Compound  System  Theory  Remark  Result
Rh(CH2CHCH2)3/Rh(211)  -  RPBE//rev-vdW-DF2  the same calculation in rev-vdW-DF2 missed its lab check; some starts fell apart, so it may be short-lived  adsorption energy (negative if bound) -1.69 eV; formation energy (against Rh(s), CH4(g) and H2(g)) 9.81 eV
Mo(NMe2)4 adsorbed on amorphous SiO2 with 4.1 Si-CH3 per nm²  molecular adsorbate, areal density 0.69 nm⁻²  HSE06-D3//r2SCAN+rVV10  not checked against measurements; one small patch, and a learned potential made the glass  adsorption energy (negative if bound) -0.81 eV
CO/Si(100)-(2×1) with NH2 and H on opposite ends of each dimer and every NH2 on the same side of the row  molecular adsorbate, areal density 0.85 nm⁻²  HSE06-D3//r2SCAN+rVV10  not checked against measurements; at best metastable, as a reacted form is lower in r2SCAN+rVV10  adsorption energy (negative if bound) -0.18 eV
aniline adsorbed on fluorinated α-Al2O3(0001), with 15.3 bridging F per nm²  molecular adsorbate, areal density 0.73 nm⁻²  RPA+rSE@PBEsol//r2SCAN+rVV10  not checked against measurements  adsorption energy (negative if bound) -0.39 eV
HF on F-precovered Mo(110) (7.1 F/nm²)  surface cell area 1.12 nm²  RPBE//rev-vdW-DF2  the same calculation in rev-vdW-DF2 missed its lab check on clean surfaces; the layer rearranges into a higher form than its reference, and a lower one may exist; an adsorbed state may be short-lived  adsorption energy (negative if bound) 0.14 eV; change in adsorption energy from the clean surface (positive if weaker) 0.19 eV
Si(CH3)3(OC(CH3)(CHC(CH3)(O)))(ads) on Ni(111)  -  r2SCAN+rVV10//rev-vdW-DF2  the same calculation in rev-vdW-DF2 missed its lab check  adsorption energy (negative if bound) -2.49 eV; formation energy (against CH4(g), H2O(g), SiH4(g) and H2(g)) 3.95 eV
NH2 adsorbate on a clean NiAl(110) substrate  molecular adsorbate, areal density 1.08 nm⁻²  rev-vdW-DF2  the same calculation in r2SCAN+rVV10 missed its lab check  adsorption energy (negative if bound) -3.03 eV
InMe3 adsorbed on bare monoclinic HfO2(001)  molecular adsorbate, areal density 0.95 nm⁻²  rev-vdW-DF2//r2SCAN+rVV10  not checked against measurements; the surface is metastable, as it has a lower form  adsorption energy (negative if bound) -1.30 eV
atomic Br adsorbed on Mo/Si-terminated tetragonal MoSi2(110)  -  rev-vdW-DF2  this method missed its lab check  adsorption energy (negative if bound) -3.31 eV; formation energy (against HBr(g) and H2(g)) -1.62 eV
aniline adsorbed on fluorinated rutile TiO2(110), with 5.2 terminal F and 5.2 bridging F per nm²  molecular adsorbate, areal density 0.87 nm⁻²  rev-vdW-DF2//r2SCAN+rVV10  not checked against measurements; the gap nearly closes, so it's sensitive to the cell and method; depends on the slab's thickness; the surface is metastable, as it has a lower form  adsorption energy (negative if bound) -1.07 eV
NF3/β-Si3N4(0001) with 6.0 NH2 and 6.0 NH per nm²  molecular adsorbate, areal density 0.67 nm⁻²  ωB97M-V//r2SCAN+rVV10  not checked against measurements  adsorption energy (negative if bound) -0.28 eV
HBr adsorbed on monolayer WSe2 (freestanding)  molecular adsorbate, areal density 0.66 nm⁻²  r2SCAN+rVV10  not checked against measurements  adsorption energy (negative if bound) -0.18 eV
AlEt3 adsorbed on bare RuAl(110)  coverage 1.00 per nm², intact  r2SCAN+rVV10  this method missed its lab check; counts from the monomer, though the vapour can be largely dimers  adsorption energy (negative if bound) -2.75 eV
Ru(C2H5)Cp(CO)2 adsorbed on Ru(0001) precovered with 10.1 H per nm²  surface cell area 1.59 nm²  RPBE//rev-vdW-DF2  the same calculation in rev-vdW-DF2 missed its lab check on clean surfaces; the search may have missed a lower arrangement of the layer  adsorption energy (negative if bound) 0.03 eV; change in adsorption energy from the clean surface (positive if weaker) 0.38 eV
Ru(EtCp)2 adsorbed on TiN(111), with a full layer of O in the places of the next N, and H on one O in three  molecular adsorbate, areal density 0.62 nm⁻²  vdW-DF2  not checked against measurements; an idealized termination  adsorption energy (negative if bound) -1.00 eV
Pt(MeCp)Me3 adsorbed on bare β-Ga2O3(010)  molecular adsorbate, areal density 0.73 nm⁻²  ωB97M-V//r2SCAN+rVV10  not checked against measurements; partly dissociated, with a bond stretched by over 18%; the surface is metastable, as it has a lower form  adsorption energy (negative if bound) -1.57 eV